Computed values

| crystal | case | functional | remark | Bader charge of C (ground state) [e] | Bader charge of C (with the core hole, counting its charge) [e] | adsorbate's gain of Bader electrons with the core hole (which overstates the charge transfer) |
|---|---|---|---|---|---|---|
| β-Si₃N₄(0001) slab terminated by 6.0 NH₂ and 6.0 NH per square nanometer of surface | C atom (in C4H12NSi; bonded to N and 3 C) of the adsorbed product of the step N-H* + SiH2(NHtBu)2 → N-SiH2(NHtBu)* + tBuNH2, at a coverage of 0.67/nm² | r²SCAN on r²SCAN+rVV10 geometries | the product may have lower forms | 0.42 | -0.71 | 0.10 |